Computed values

- Ti₂NbMoN₄ (space group P-6m2): HSE12+SOC computed bandgap 0.00 eV
- TaMo₂CN₂ (space group Cm): HSE computed bandgap 0.00 eV
- Ga₄P₂AsSb (space group P3m1), uniaxial strain ∥ [1-100]: +2%, transverse dimensions constant: r²SCAN computed bandgap 0.00 eV
- orthorhombic plumbous oxide: HSE computed bandgap 2.95 eV [measured: band gap 2.7 eV (β-PbO massicot, orthorhombic)]
- La₂YAlO₆ (space group R-3): LC-ωPBE computed bandgap 11.76 eV
- HfTe2 (space group I4/mmm): SCAN+rVV10 computed bandgap 0.00 eV
- AsH (space group Cm): HSE06+D3(BJ) computed bandgap 0.53 eV
- InSbSeTe₂ (space group C2/m): HSE06+D3(BJ) (remark: doubtful: the gap is so narrow that the bands may be crossed or inverted) computed bandgap 0.13 eV
- MgHfZnGa (space group Pmmm): rVV10 computed bandgap 0.00 eV
- Sr₄SeTeS₂ (space group Cmmm): GGA-PBEsol computed bandgap 1.81 eV
- CaNiAu (space group Imma): MS-PBEl computed bandgap 0.00 eV
- MoNiGe₂ (space group P4mm), in the unit cell of MoNiCu₂: DFT-LDA computed bandgap 0.00 eV